Task: estimate the SCAN result for Mg3SSe2 (Imm2, No. 44) (remark: doubtful).
Answer: hole conductivity effective mass (directional harmonic mean) 1.054 m_0

Q: What does PBEsol give for the zinc tin oxide Zn2Sn3O8 (P63mc, No. 186) ((0001) in-plane biaxial strain of -1%) (remark: doubtful)?
A: The hole conductivity effective mass (directional harmonic mean) is 2.857 m_0.

Task: estimate the PBEsol result for the lithium tantalum niobium oxide Li2TaNbO6 (C2, No. 5) ((100) in-plane biaxial strain of -1%) (remark: doubtful).
Answer: hole conductivity effective mass (directional harmonic mean) 1.405 m_0

Task: estimate the WC result for the magnesium cadmium zinc sulfide MgCd2Zn2S5 (R3m, No. 160).
Answer: hole conductivity effective mass (directional harmonic mean) 0.452 m_0

Task: estimate the PBEsol result for the hafnium zirconium oxide Hf3ZrO8 (P-4m2, No. 115) (fixed Hf3TiO8 cell).
Answer: hole conductivity effective mass (directional harmonic mean) 1.112 m_0

Q: What does PBE+D3 give for GeSiO4 (P21, No. 4) (remark: doubtful)?
A: The hole conductivity effective mass (directional harmonic mean) is 2.880 m_0.

Task: estimate the LDA result for fluorite titanium dioxide.
Answer: hole conductivity effective mass (directional harmonic mean) 0.575 m_0
Measurements on TiO2 (anatase, I41/amd) find a hole mass of 0.8 m_e (298 K).

Task: estimate the PBE result for the tantalum niobium oxide TaNbO5 (Pmm2, No. 25) (-2% uniaxial deformation along [001]).
Answer: hole conductivity effective mass (directional harmonic mean) 2.013 m_0, strain energy per atom 5.334 meV/atom and uniaxial stress σ (positive in tension) -6.312 GPa

Task: estimate the PBEsol result for a 2D form of ScSbSeTe2 (+1% in-plane biaxial strain).
Answer: hole conductivity effective mass (directional harmonic mean) 0.206 m_0, strain energy per atom 1.503 meV/atom and mean in-plane 2D stress (positive = tensile) 0.818 N/m

Task: estimate the PBEsol result for SnSiC2 (P63mc, No. 186).
Answer: hole conductivity effective mass (directional harmonic mean) 0.466 m_0

Q: What does LDA give for SnGeSe2 (Pmc21, No. 26) ((001) in-plane biaxial strain of +0.75%)?
A: The hole conductivity effective mass (directional harmonic mean) is 0.376 m_0.

Task: estimate the r²SCAN result for Na2La2Sn3O10 (I4/mmm) (remark: doubtful).
Answer: hole conductivity effective mass (directional harmonic mean) 2.934 m_0